First-principles data

crystal & system & method & remark & result \\
\hline
gaseous SnMe3(SiCl3) & name: trimethyl(trichlorosilyl)tin & ωB97M-V//ωB97X-D3(BJ) & - & Si 3p character of the excess-electron orbital in the relaxed anion 24 %; Cl 3p character of the excess-electron orbital in the relaxed anion 17 %; Si 3s character of the excess-electron orbital in the relaxed anion 16 %; Sn 5p character of the excess-electron orbital in the relaxed anion 12 %; Sn 5s character of the excess-electron orbital in the relaxed anion 10 %; C 2p character of the excess-electron orbital in the relaxed anion 8 % \\
gaseous SiCl2(NEt2) & name: dichloro(diethylamido)silicon & ωB97M-V//ωB97X-D3(BJ) & - & Si 3p character of the excess-electron orbital in the relaxed anion 37 %; Si 3s character of the excess-electron orbital in the relaxed anion 30 %; Cl 3p character of the excess-electron orbital in the relaxed anion 23 %; root-mean-square orbital radius r_rms of the excess electron (relaxed anion) 1.9 Å \\
gaseous SiMeBr & name: bromo(methyl)silicon & ωB97M-V//ωB97X-D3(BJ) & - & Si 3p character of the excess-electron orbital in the relaxed anion 88 %; Br 4p character of the excess-electron orbital in the relaxed anion 6 %; root-mean-square orbital radius r_rms of the excess electron (relaxed anion) 2.0 Å \\
gaseous Si(NMe2) & name: (dimethylamido)silicon & ωB97M-V//ωB97X-D3(BJ) & a ground state's spin is unsure & Si 3p character of the excess-electron orbital in the relaxed anion 82 %; N 2p character of the excess-electron orbital in the relaxed anion 10 %; contribution from outside the free atoms' occupied shells to the extra electron's orbital in the optimised anion 6 %; root-mean-square orbital radius r_rms of the excess electron (relaxed anion) 2.4 Å \\
gaseous SiCl2(NH2)2 & name: diaminodichlorosilane & ωB97M-V//ωB97X-D3(BJ) & the ion is at best metastable & Si 3p character of the excess-electron orbital in the relaxed anion 28 %; Si 3s character of the excess-electron orbital in the relaxed anion 26 %; Cl 3p character of the excess-electron orbital in the relaxed anion 21 %; N 2p character of the excess-electron orbital in the relaxed anion 16 %; contribution from outside the free atoms' occupied shells to the extra electron's orbital in the optimised anion 7 %; root-mean-square orbital radius r_rms of the excess electron (relaxed anion) 2.0 Å \\
gaseous Si(NH2)(OMe) & name: amido(methoxo)silicon & ωB97M-V//ωB97X-D3(BJ) & more diffuse functions might bind the anion more; the ion is at best metastable & Si 3p character of the excess-electron orbital in the relaxed anion 86 %; O 2p character of the excess-electron orbital in the relaxed anion 6 %; contribution from outside the free atoms' occupied shells to the extra electron's orbital in the optimised anion 5 %; root-mean-square orbital radius r_rms of the excess electron (relaxed anion) 2.3 Å \\
gaseous SiHFClBr & name: bromochlorofluorosilane & ωB97M-V//ωB97X-D3(BJ) & - & Si 3p character of the excess-electron orbital in the relaxed anion 32 %; Si 3s character of the excess-electron orbital in the relaxed anion 23 %; Br 4p character of the excess-electron orbital in the relaxed anion 20 %; Cl 3p character of the excess-electron orbital in the relaxed anion 14 %; contribution from outside the free atoms' occupied shells to the extra electron's orbital in the optimised anion 4 %; root-mean-square orbital radius r_rms of the excess electron (relaxed anion) 2.1 Å \\
gaseous SiF3(OSiMe3) & name: trifluoro(trimethylsiloxy)silane & ωB97M-V//ωB97X-D3(BJ) & the ion is at best metastable & Si 3p character of the excess-electron orbital in the relaxed anion 36 %; Si 3s character of the excess-electron orbital in the relaxed anion 31 %; F 2p character of the excess-electron orbital in the relaxed anion 19 %; contribution from outside the free atoms' occupied shells to the extra electron's orbital in the optimised anion 9 %; root-mean-square orbital radius r_rms of the excess electron (relaxed anion) 1.8 Å \\
gaseous SiH(NsBu2) & name: (di-sec-butylamido)hydridosilicon & ωB97M-V//ωB97X-D3(BJ) & more diffuse functions might bind the anion more & Si 3p character of the excess-electron orbital in the relaxed anion 82 %; N 2p character of the excess-electron orbital in the relaxed anion 10 %; contribution from outside the free atoms' occupied shells to the extra electron's orbital in the optimised anion 6 %; root-mean-square orbital radius r_rms of the excess electron (relaxed anion) 2.4 Å \\
gaseous SiMe2(NHtBu) & name: (tert-butylamido)dimethylsilicon & ωB97M-V//ωB97X-D3(BJ) & - & Si 3p character of the excess-electron orbital in the relaxed anion 57 %; Si 3s character of the excess-electron orbital in the relaxed anion 20 %; H 1s character of the excess-electron orbital in the relaxed anion 9 %; C 2p character of the excess-electron orbital in the relaxed anion 6 %; contribution from outside the free atoms' occupied shells to the extra electron's orbital in the optimised anion 4 %; root-mean-square orbital radius r_rms of the excess electron (relaxed anion) 1.9 Å \\
gaseous SiO & name: silicon monoxide & ωB97M-V//ωB97X-D3(BJ) & more diffuse functions might bind the anion more & Si 3p character of the excess-electron orbital in the relaxed anion 75 %; O 2p character of the excess-electron orbital in the relaxed anion 13 %; contribution from outside the free atoms' occupied shells to the extra electron's orbital in the optimised anion 12 %; root-mean-square orbital radius r_rms of the excess electron (relaxed anion) 2.5 Å \\
gaseous SiF2(NH2) & name: amidodifluorosilicon & ωB97M-V//ωB97X-D3(BJ) & - & Si 3p character of the excess-electron orbital in the relaxed anion 36 %; Si 3s character of the excess-electron orbital in the relaxed anion 36 %; F 2p character of the excess-electron orbital in the relaxed anion 11 %; N 2p character of the excess-electron orbital in the relaxed anion 6 %; contribution from outside the free atoms' occupied shells to the extra electron's orbital in the optimised anion 6 %; root-mean-square orbital radius r_rms of the excess electron (relaxed anion) 1.7 Å \\
gaseous SiH3(NSi2H6) & name: trisilylamine (TSA) & ωB97M-V//ωB97X-D3(BJ) & the ion is at best metastable & Si 3p character of the excess-electron orbital in the relaxed anion 48 %; H 1s character of the excess-electron orbital in the relaxed anion 29 %; Si 3s character of the excess-electron orbital in the relaxed anion 12 %; contribution from outside the free atoms' occupied shells to the extra electron's orbital in the optimised anion 7 %; root-mean-square orbital radius r_rms of the excess electron (relaxed anion) 2.2 Å \\
gaseous SiCl2(NH2) & name: amidodichlorosilicon & ωB97M-V//ωB97X-D3(BJ) & - & Si 3p character of the excess-electron orbital in the relaxed anion 35 %; Si 3s character of the excess-electron orbital in the relaxed anion 31 %; Cl 3p character of the excess-electron orbital in the relaxed anion 23 %; root-mean-square orbital radius r_rms of the excess electron (relaxed anion) 1.9 Å \\
gaseous Si(CF3)Cl & name: chloro(trifluoromethyl)silicon & ωB97M-V//ωB97X-D3(BJ) & - & Si 3p character of the excess-electron orbital in the relaxed anion 85 %; Cl 3p character of the excess-electron orbital in the relaxed anion 8 %; root-mean-square orbital radius r_rms of the excess electron (relaxed anion) 1.9 Å \\
gaseous Si(nBu)F3 & name: butyltrifluorosilane & ωB97M-V//ωB97X-D3(BJ) & the ion is at best metastable & Si 3p character of the excess-electron orbital in the relaxed anion 40 %; Si 3s character of the excess-electron orbital in the relaxed anion 24 %; F 2p character of the excess-electron orbital in the relaxed anion 17 %; contribution from outside the free atoms' occupied shells to the extra electron's orbital in the optimised anion 10 %; root-mean-square orbital radius r_rms of the excess electron (relaxed anion) 1.9 Å \\